1. ilmenite NiTiO3 (11-20) surface, t_film = 5.0 Å: PBEsol+DMFT (remark: not the ground state) maximum long-time d-shell magnetic moment in the paramagnetic phase 1.879 Bohr magnetons, largest instantaneous d-shell magnetic moment 1.916 Bohr magnetons
2. tetragonal Ti3MnRh4 [P4/mmm]: PBEsol+DMFT (remark: not the ground state) maximum long-time d-shell magnetic moment in the paramagnetic phase 3.775 Bohr magnetons, largest instantaneous d-shell magnetic moment 3.897 Bohr magnetons
3. tetragonal CrPd9Au2 [P4/mmm]: PBEsol+DMFT (remark: not the ground state) maximum long-time d-shell magnetic moment in the paramagnetic phase 4.088 Bohr magnetons, largest instantaneous d-shell magnetic moment 4.216 Bohr magnetons
4. orthorhombic PdSn5 [Fmmm], gallium dopant on a tin site (Ga_Sn) (site 1 of 3), 1 in every 20 substituted: PBEsol+DMFT maximum long-time d-shell magnetic moment in the paramagnetic phase 0.000 Bohr magnetons, largest instantaneous d-shell magnetic moment 0.714 Bohr magnetons
5. MgNi3 [P63/mmc], (0001) surface, 8.2 Å film: PBEsol+DMFT maximum long-time d-shell magnetic moment in the paramagnetic phase 0.340 Bohr magnetons, largest instantaneous d-shell magnetic moment 0.976 Bohr magnetons, quasiparticle mass enhancement 2.345
6. monoclinic BaLaNiBiO6 [Cm], molybdenum dopant on a bismuth site (Mo_Bi), 1 in every 4 substituted: PBEsol+DMFT maximum long-time d-shell magnetic moment in the paramagnetic phase 1.785 Bohr magnetons, largest instantaneous d-shell magnetic moment 1.857 Bohr magnetons
7. orthorhombic Co3NiSi2 [Pmn21]: PBEsol+DMFT maximum long-time d-shell magnetic moment in the paramagnetic phase 0.320 Bohr magnetons, largest instantaneous d-shell magnetic moment 1.407 Bohr magnetons
8. NbFe8Al3 [P3m1], neutral Al vacancy (next to 3 Al, 12 Fe and 1 Nb), 36-atom cell: PBEsol+DMFT maximum long-time d-shell magnetic moment in the paramagnetic phase 1.211 Bohr magnetons, largest instantaneous d-shell magnetic moment 2.112 Bohr magnetons
9. rhombohedral Ti2FeCoSb2 (11-20) surface [R3m], t_film = 8.2 Å: PBEsol+DMFT maximum long-time d-shell magnetic moment in the paramagnetic phase 1.411 Bohr magnetons, largest instantaneous d-shell magnetic moment 2.081 Bohr magnetons, quasiparticle mass enhancement 2.054
10. monoclinic V2Sn2SSe7 [Cm], phosphorus dopant on a selenium site (P_Se) (site 5 of 7), x_P = 7.14%: PBEsol+DMFT maximum long-time d-shell magnetic moment in the paramagnetic phase 1.000 Bohr magnetons, largest instantaneous d-shell magnetic moment 2.011 Bohr magnetons
11. hexagonal HfScNbB6 [P-6m2]: PBEsol+DMFT maximum long-time d-shell magnetic moment in the paramagnetic phase 0.073 Bohr magnetons, largest instantaneous d-shell magnetic moment 1.669 Bohr magnetons, quasiparticle mass enhancement 1.025
12. tetragonal Fe5Ga2Al [I4/mmm], tin dopant on a gallium site (Sn_Ga), x_Sn = 25%: PBEsol+DMFT maximum long-time d-shell magnetic moment in the paramagnetic phase 2.208 Bohr magnetons, largest instantaneous d-shell magnetic moment 2.526 Bohr magnetons
13. cubic TiVRuSn (110) surface [F-43m], t_film = 4.4 Å: PBEsol+DMFT maximum long-time d-shell magnetic moment in the paramagnetic phase 2.726 Bohr magnetons, largest instantaneous d-shell magnetic moment 3.069 Bohr magnetons
14. tetragonal RuPt [P4/nmm]: PBEsol+DMFT maximum long-time d-shell magnetic moment in the paramagnetic phase 0.131 Bohr magnetons, largest instantaneous d-shell magnetic moment 1.593 Bohr magnetons, quasiparticle mass enhancement 1.134
15. monoclinic Ru4Ir3RhCo2 [C2]: PBEsol+DMFT maximum long-time d-shell magnetic moment in the paramagnetic phase 0.491 Bohr magnetons, largest instantaneous d-shell magnetic moment 1.583 Bohr magnetons, quasiparticle mass enhancement 1.375
16. tetragonal Sc3PdGa2 [P4/mmm]: PBEsol+DMFT maximum long-time d-shell magnetic moment in the paramagnetic phase 0.017 Bohr magnetons, largest instantaneous d-shell magnetic moment 0.771 Bohr magnetons, quasiparticle mass enhancement 1.003
17. orthorhombic Rb2PdF2Cl2 [Pmm2]: PBEsol+DMFT maximum long-time d-shell magnetic moment in the paramagnetic phase 0.000 Bohr magnetons, largest instantaneous d-shell magnetic moment 0.792 Bohr magnetons
18. monoclinic PdTeO3 [P21/m]: PBEsol+DMFT maximum long-time d-shell magnetic moment in the paramagnetic phase 0.000 Bohr magnetons, largest instantaneous d-shell magnetic moment 0.800 Bohr magnetons
19. tetragonal CrPdPt2 [P4/mmm]: PBEsol+DMFT maximum long-time d-shell magnetic moment in the paramagnetic phase 3.521 Bohr magnetons, largest instantaneous d-shell magnetic moment 3.764 Bohr magnetons
20. rhombohedral LaPdCuGa (11-20) surface [R3m], t_film = 4.3 Å: PBEsol+DMFT maximum long-time d-shell magnetic moment in the paramagnetic phase 0.015 Bohr magnetons, largest instantaneous d-shell magnetic moment 0.694 Bohr magnetons, quasiparticle mass enhancement 1.004
21. PdNi5Te8 [F-43m]: PBEsol+DMFT maximum long-time d-shell magnetic moment in the paramagnetic phase 0.091 Bohr magnetons, largest instantaneous d-shell magnetic moment 1.016 Bohr magnetons, quasiparticle mass enhancement 1.207
22. trigonal Ta2TiSi3C6 [P3m1], neutral antisite titanium on the tantalum sublattice (Ti_Ta) (site 1 of 2), 36-atom supercell: PBEsol+DMFT maximum long-time d-shell magnetic moment in the paramagnetic phase 0.110 Bohr magnetons, largest instantaneous d-shell magnetic moment 1.466 Bohr magnetons
23. CdTe, niobium dopant on a cadmium site (Nb_Cd), x_Nb = 6.25%: PBEsol+DMFT maximum long-time d-shell magnetic moment in the paramagnetic phase 2.492 Bohr magnetons, largest instantaneous d-shell magnetic moment 2.773 Bohr magnetons
24. 2H-MoSe2, yttrium dopant on a molybdenum site (Y_Mo), 1 in every 8 substituted: PBEsol+DMFT maximum long-time d-shell magnetic moment in the paramagnetic phase 0.453 Bohr magnetons, largest instantaneous d-shell magnetic moment 1.802 Bohr magnetons